First-principles data

| Formula | System | Method | Remark | Result |
|---|---|---|---|---|
| dried a-SiO₂ with strained, exposed Si sites and 1.4 free OH/nm² | inhibitor layer of aniline (bound by aniline → C6H6N* + H*, opening a bond of the surface), 1.45 nm² cell | optB88-vdW//r2SCAN+rVV10 | r2SCAN+rVV10 missed its lab check on layers' densities and losses; one more molecule would fit; one patch of a glass that a learned potential made; sensitive to the site; the slab has a lower form | reaction energy per molecule for raising the grafting density from 0.7 to 1.4 nm⁻² -1.74 eV; reaction energy per molecule for raising the grafting density from 1.4 to 2.1 nm⁻² -1.06 eV |
| CH₃F on an initially clean (010) face of NiSi, orthorhombic Pnma cell, shortest axis b | coverage 0.89 per nm², intact | rev-vdW-DF2 | not checked against measurements; the thin slab distorts; the surface is metastable, as it has a lower form | adsorption energy (negative if bound) -0.21 eV |
| Si(100)-(2×1) with one Si–NH₂ and one Si–H per dimer and all Si–NH₂ sites along the same edge of the row | aniline adsorbed, 1.18 nm² cell | r2SCAN+rVV10 | - | minimum interatomic distance between H of the adsorbed molecule and N of the substrate surface 2.38 Å |
| the reaction CH2NC* → CHNC* + H* on Rh(111) | - | RPBE//rev-vdW-DF2 | not checked against measurements | reaction energy at infinite separation of the adsorbed species 0.54 eV |